Calculated properties

| Formula | Space group | Theory | Result |
|---|---|---|---|
| Cu<sub>3</sub>YCa<sub>2</sub>Ge<sub>3</sub> | P-62m | DFT-PBE | formation energy from the elements -0.52 eV/atom |
| S2O3F4 | P1 | r2SCAN+D4 | formation energy from the elements -1.58 eV/atom |
| NaPaO3 | Im-3 | DFT (r2SCAN) | formation energy from the elements -3.30 eV/atom |
| ThMnCoSi2 | I4/mmm | DFT (r2SCAN) | calculated density 7.96 g/cm^3; cohesive energy 5.32 eV/atom; Fermi-level density of states 0.507 per eV per atom |
| Ir<sub>4</sub>EuGe<sub>2</sub> | Cmmm | DFT (r2SCAN) | formation energy from the elements -0.43 eV/atom |
| Li2FeSe2 | Ibam | r2SCAN+rVV10 | calculated density 4.08 g/cm^3; signed distance to the hull of all other phases (positive above) 44 meV/atom; cohesive energy 3.67 eV/atom |
| LaCa<sub>3</sub>Sb<sub>3</sub> | R3c | hybrid DFT (HSE06) | calculated minimum direct band gap 1.08 eV |
| MoFeMg<sub>2</sub>O<sub>6</sub> | R3 | r2SCAN+U | calculated density 4.62 g/cm^3; signed distance to the hull of all other phases (positive above) 88 meV/atom |
| AlMg<sub>3</sub>LuYb<sub>3</sub> | R-3m | DFT (r2SCAN) | B<sub>0</sub> 40 GPa |
| PtRh<sub>3</sub>Ni | Cm | DFT-PBE | calculated density 13.54 g/cm^3; signed distance to the hull of all other phases (positive above) 31 meV/atom; cohesive energy 5.50 eV/atom; Fermi-level density of states 1.67 per eV per atom |
| MnV<sub>3</sub>Zr<sub>2</sub> | R-3m | DFT (r2SCAN) | net spin moment 0.28 μ_B/atom |
| ZrYF<sub>7</sub> | Imma | DFT-PBE | formation energy from the elements -3.83 eV/atom |